Simulation summary

At the r²SCAN, with HSE06's ε∞ level, CdCl2-type nickel iodide shows a static dielectric constant of 6.7. As measured, NiI2 (R-3m) has a static permittivity of 6.2 (along c, infrared reflectivity).
According to BLYP, Sr2InNbO6 (space group P21/c) has a static dielectric constant of 31.6. In experiments on Sr2InNbO6 (phase not stated), the static permittivity is 26 (ceramic, microwave frequency).
At the r²SCANh level, thenardite (sodium sulfate) shows a static dielectric constant of 5.2. Experiment gives it a static permittivity of 7.9 (298 K).
At the r²SCAN0 level, scheelite-type barium molybdate (space group No. 88) shows a static dielectric constant of 9.0. Measurements on it find a static permittivity of 9.3 (ceramic, microwave frequency).